Formula & Symmetry & System & Method & Remark & Result & measured \\
\hline
K2NaScF6 & P4/mmm & +0.8% biaxial strain in the (110) plane & DFT-LDA & doubtful & hole effective mass m$_h$* harmonically averaged over directions 8.617 m_e & - \\
caesium cadmium fluoride & Pm-3m, #221 & in the unit cell of CsMgF3 & HSE03 & - & theoretical band gap E$_g$ 5.52 eV & - \\
PtIr2Al6 & Pmmm & +1% biaxial strain in the (001) plane, other dimensions held & DFT (PBE) & - & N(E) within ~0.2 eV of E$_F$ 0.408 states/eV per atom & - \\
Al$_2$NP & P3m1, #156 & -2% biaxial strain in the (0001) plane & r2SCAN meta-GGA & - & cell volume per atom 14.5 Å³ per atom & - \\
Cs2Se & P21/c & - & GW (G0W0@PBE) & - & theoretical band gap E$_g$ 3.03 eV & - \\
Sb & Cmce, #64 & at 2 GPa & PBE+D3(BJ) & - & N(E) within ~0.4 eV of E$_F$ 0.339 states/eV per atom & - \\
HgLaTe$_2$ & R$\bar{3}$m, #166 & - & DFT (PBE) & - & formation energy from the elements -0.86 eV atom⁻¹ & - \\
WTiO$_4$ & P$\bar{4}$2$_1$m, #113 & - & DFT (PBEsol) & doubtful: the average over energy may be far from the value at the Fermi level itself, and can even change the other way & N(E) within ~0.4 eV of E$_F$ 0.493 states/eV per atom & - \\
α-Ta$_2$C & - & +2% biaxial strain in the (0001) plane & MS2 & - & N(E) within ~0.2 eV of E$_F$ 0.242 states/eV per atom; Fermi velocity averaged over the Fermi surface 4.196 10⁵ m/s; energy relative to the unstrained structure 18.71 meV per atom; half-trace of the in-plane stress tensor (compression negative) 10.83 GPa & - \\
Cr3SnO8 & C2/m & +1.5% biaxial strain in the (001) plane & DFT-LDA & - & a 8.944 angstrom; unit cell dimension b 6.012 angstrom; length of lattice vector c 4.397 angstrom; density ρ 5.657 g cm⁻³; mean nearest-neighbour (NN) spacing 1.887 angstrom; smallest first-neighbour distance of chromium 1.860 angstrom & - \\
GdFe4B4 & P42/n & - & PBE+U & - & formation energy from the elements -0.46 eV atom⁻¹ & - \\
LuGa$_3$ & Pm$\bar{3}$m, #221 & - & PBEsol+SOC & - & theoretical band gap E$_g$ 0.00 eV & band gap = 0 eV (a metal, no gap) \\
fluorite-type CoSi$_2$ & - & -3% biaxial strain in the (001) plane & AM05 & - & N(E) within ~0.2 eV of E$_F$ 0.339 states/eV per atom; Fermi velocity averaged over the Fermi surface 7.337 10⁵ m/s; energy relative to the unstrained structure 17.48 meV per atom; half-trace of the in-plane stress tensor (compression negative) -7.485 GPa & - \\
LaLuAl2O6 & P-3m1 & - & DFT (PBE) & doubtful & formation energy from the elements -3.10 eV atom⁻¹ & - \\
WMoSe$_2$Te$_2$ & P$\bar{6}$m2, #187 & - & PET-OMat-S+D3(BJ) (machine-learned potential) & without LO-TO splitting & highest Γ-point phonon frequency 336 cm^-1 & - \\
ZrTiN$_2$ & R$\bar{3}$m, #166 & on the lattice of ZrMoN2 & DFT (PBE) & - & mean nearest-neighbour (NN) spacing 2.212 angstrom; average distance from the Ti site to its 6 nearest neighbors 2.191 angstrom & - \\
ZrMoTi$_2$O$_8$ & C222, #21 & - & SevenNet-l3i5 (machine-learned potential) & - & wavenumber of the lowest-lying optical phonon at the Brillouin zone centre (negative if imaginary) -113.0 cm^-1 & - \\
Ga$_3$Al$_3$As$_2$Sb$_4$ & Cm, #8 & - & r2SCAN meta-GGA & - & CBM effective mass 0.15 m_e & - \\
Cu$_3$TaAs$_2$I$_2$ & Cmm2, #35 & -0.75% biaxial strain in the (010) plane & DFT (PBEsol) & - & out-of-plane strain normal to (010) 0.554 % & - \\
Mn$_2$Fe$_2$PdNi$_{11}$ & Amm2, #38 & - & SevenNet-l3i5 (machine-learned potential) & - & formation energy from the elements -0.07 eV atom⁻¹ & - \\
InH2F & P4/mmm & - & PW91 & - & compression modulus 54 GPa & - \\
MgZnO$_2$ & P$\bar{4}$m2, #115 & +5.4% shear strain between [110] and [001] & DFT (PBEsol) & - & energy relative to the unstrained structure 7.619 meV per atom; shear stress component 3.837 GPa & - \\
SnSiO$_4$ & I4$_1$md, #109 & - & r2SCAN meta-GGA & - & theoretical lowest direct bandgap 3.225 eV & - \\
wurtzite BN & - & -1.2% uniaxial strain along [1-100] & GLLB-SC & - & CBM effective mass 0.43 m_e & - \\
RuSb$_4$ & P2$_1$/c, #14 & - & DFT (PBE) & - & wavenumber of the lowest-lying optical phonon at the Brillouin zone centre (negative if imaginary) 54.74 cm^-1 & - \\
TiTa & Pmmn & - & DFT (PBEsol) & - & N(E) within ~0.4 eV of E$_F$ 1.256 states/eV per atom & - \\
La2FeIn6Sn2 & P4/mmm & - & DFT (PBE) & - & net spin moment 0.00 Bohr magnetons per atom & - \\
ZrSiC2 & P-4m2 & - & LAK & doubtful: it includes the strain energy of another functional's geometry & formation energy from the elements 0.00 eV atom⁻¹ & - \\
AlGa$_3$O$_6$ & Cm, #8 & +1% biaxial strain in the (010) plane & DFT (PBEsol) & - & cell volume per atom 10.4 Å³ per atom & - \\
CuTaS$_3$ & Pnma, #62 & -2.25% uniaxial strain along [001] & GLLB-SC & doubtful & hole effective mass m$_h$* harmonically averaged over directions 0.804 m_e & - \\
PbTi$_2$SiO$_8$ & P3m1, #156 & - & DFT (PBEsol) & - & density ρ 2.624 g cm⁻³; mean nearest-neighbour (NN) spacing 1.740 angstrom; a 5.885 angstrom; length of lattice vector c 9.683 angstrom; average distance from the Ti site to its 4 nearest neighbors 1.802 angstrom & - \\
GeBiGaS$_4$ & I$\bar{4}$m2, #119 & - & PET-MAD-S 1.6 (machine-learned potential) & - & cell volume per atom 21.9 Å³ per atom & - \\